First-principles data

| Formula | Symmetry | System | Theory | Remark | Result |
|---|---|---|---|---|---|
| Au7Cu | Fmmm | - | DFT-PBEsol | - | volume 16.4 Å^3/atom |
| CuIr3Si4Zr2 | P-4m2 | - | hybrid DFT (HSE06) | - | calculated bandgap energy 0.00 eV |
| FePd4Zn | P4/mmm | - | mTASK | not the ground state | total magnetic moment per atom 0.00 μB per atom |
| NTaTi | P4/nmm | - | DFT (r2SCAN) | - | volume 12.6 Å^3/atom |
| Co6PdPtZr8 | P2/m | - | SevenNet-l3i5 (machine-learned potential) | doubtful: it relaxed to a cell whose proportions differ from the given one's by over 8% | volume 17.0 Å^3/atom |
| CrMg2N3 | C2/c | - | SOGGA | - | near-Fermi-level density of states (DOS, window half-width ≈ 0.4 eV) 0.305 states/eV per atom; spin polarization ratio near the Fermi energy 91.87 %; largest local magnetic moment (spin contribution) 1.081 μ_B |
| vanadium(IV) sulfide (VS2) | - | sheet | SevenNet-0 (machine-learned potential) | without LO-TO splitting | maximum zone-center phonon frequency (no LO-TO splitting) 347 1/cm |
| BaF6Mn2 | P-31m | two-up, one-down spin sequence | hybrid DFT (HSE06) | - | total magnetic moment per atom 0.37 μB per atom |